First-principles data

| Compound | Method | Remark | log10 of the backward rate constant in site⁻¹ s⁻¹ at 300 °C and unit coverages |
|---|---|---|---|
| reaction 2 NH2* → NH3* + NH* on N/Ti-terminated TiN(100) | harmonic transition-state theory on r2SCAN+rVV10//rev-vdW-DF2 | the same calculation in rev-vdW-DF2 missed its lab check on barriers; a lower minimum than the products' lies just after the saddle | 13.1 |
| dissociation of adsorbed Mo((CH₃)₃CN) into Mo* and (CH₃)₃CN* on Mo(110) | harmonic transition-state theory on r2SCAN+rVV10//rev-vdW-DF2 | the same calculation in rev-vdW-DF2 missed its lab check on barriers; the saddle has no imaginary mode on a rigid slab; the barrier may be far too high, as the path may not begin at the reactant's lowest pose | 6.4 |
| bimolecular surface reaction of WO₂Cl₂ and SiH₃ adsorbates to WO₂Cl and SiH₃Cl adsorbates on the (110) face of tungsten | harmonic transition-state theory on optB88-vdW//rev-vdW-DF2 | the same calculation in rev-vdW-DF2 missed its lab check on barriers | 4.5 |
| the reaction AlI2* + CuCl* → AlClI2* + Cu* on Al-terminated θ-CuAl2(001) | harmonic transition-state theory on optB88-vdW//rev-vdW-DF2 | the same calculation in rev-vdW-DF2 missed its lab check on barriers; the surface itself rearranges | 10.4 |